First-principles data

Crystal, Space group, Case, Theory, Calculated band gap [eV]
Sn2Pb2S2TeSe, Pm, -, DD-r2SCANH, 1.1
Au4Pd3, I4/mmm, -, DFT-HSE06, 0.0
Al2S2Se, Imm2, -, DFT-HSE06, 2.2
TaRuAs, F-43m, "biaxial ε_∥ = -1.5%, (111) plane", DFT-HSE06, 1.3